Simulation summary

Crystal & Method & Remark & Result \\
\hline
Hf(10-10) (P6$_{3}$/mmc)/Ba$_{2}$BiSbO$_{6}$(10-11) (R-3) & r2SCAN+rVV10 with HSE06 band edges & this method failed a lab check: a barrier's change between two metals on one substrate & Schottky barrier height for electrons 0.14 eV \\
TiSi$_{2}$(010) (Fddd)/SiO$_{2}$(101) (I-42d) & r2SCAN+rVV10 with HSE06 band edges & this method failed a lab check: a barrier's change between two metals on one substrate & Schottky barrier height for electrons 2.36 eV; Schottky barrier height for holes 5.47 eV \\
BiOBr monolayer/RhTe$_{2}$ & r2SCAN+rVV10 with HSE06 band edges & this method failed a lab check: a barrier's change between two contacts, against spectra & Schottky barrier height for electrons 0.151 eV \\
TbZn(110) (Pm-3m)/SnS(100) (Pnma) & r2SCAN+rVV10 with HSE06 band edges & this method failed a lab check: a barrier's change between two metals on one substrate; 4f levels left out & Schottky barrier height for electrons 0.16 eV \\
4H-SiC with an Al$_{0.9}$Sc$_{0.1}$O$_{1.5}$ overlayer & r2SCAN with hybrid band edges & a learned potential made the glass; this method failed a lab check: barrier for electrons & conduction-edge offset (insulator minus the semiconductor) 1.259 eV \\
Ta$_{4}$AlC$_{3}$(0001) (P6$_{3}$/mmc)/TlInSe$_{2}$(100) (I4/mcm) & r2SCAN+rVV10 with HSE06 band edges & this method failed a lab check: a barrier's change between two metals on one substrate & Schottky barrier height for electrons 0.23 eV \\
CoSi(110) (P2$_{1}$3)/SnS(100) (Pnma) & r2SCAN+rVV10 with HSE06 band edges & this method failed a lab check: a barrier's change between two metals on one substrate & Schottky barrier height for electrons 0.48 eV \\
Be(0001) on LaInO3(010) (orthorhombic perovskite structure) & r2SCAN+rVV10 with HSE06 band edges & the interface didn't stay intact & Schottky barrier height for electrons 1.32 eV \\
P-3m1 PtSe2(0001) on Pnnm Bi2O2S(110) & r2SCAN+rVV10 with HSE06 band edges & this method failed a lab check: a barrier's change between two metals on one substrate & Schottky barrier height for electrons 0.72 eV \\
NiSb(0001) (P6$_{3}$/mmc)/CaIr$_{2}$P$_{2}$(0001) (P3$_{2}$21) & r2SCAN+rVV10 with HSE06 band edges & this method failed a lab check: a barrier's change between two metals on one substrate & Schottky barrier height for electrons 0.40 eV \\
BiOI monolayer/Au(100) & r2SCAN+rVV10 with HSE06 band edges & this method failed a lab check: a barrier's change between two contacts, against spectra & Schottky barrier height for electrons -0.392 eV \\
C$_{49}$-TiSi$_{2}$/In$_{2}$AsP(110) interface & r2SCAN with HSE06 band edges & this method failed a lab check: a barrier's change between two contacts on one III–V crystal; this method failed a lab check: a barrier's change between two nitrides or other such compounds on Si or Ge & Schottky barrier height for electrons 0.00 eV; Schottky barrier height for holes 0.75 eV \\